DFT results

At the HSE06 level, KRbAsOF5 (No. 44) shows an energy of mixing from Rb2AsOF5 and K2AsOF5 in the I4mm structure of 2.999 meV/atom.